Calculated properties

Cu3Ru3Nb2 (P-3m1) was studied in r2SCAN meta-GGA, where its theoretical density equals 10.03 g/cm^3, its nearest-neighbor distance averaged over all atoms equals 2.546 Å, its cell length a equals 5.517 Å, its unit-cell edge length c equals 8.540 Å and its mean interatomic distance between niobium and its 12 nearest neighbouring atoms equals 2.734 Å. Within r2SCAN meta-GGA, In6AsP5 (P31m) is found to have a theoretical density of 4.858 g/cm^3, a nearest-neighbor distance averaged over all atoms of 2.563 Å, a cell length a of 7.259 Å, a unit-cell edge length c of 6.882 Å, a mean interatomic distance between phosphorus and its 4 nearest neighbouring atoms of 2.559 Å and a mean interatomic distance between arsenic and its 4 nearest neighbouring atoms of 2.631 Å.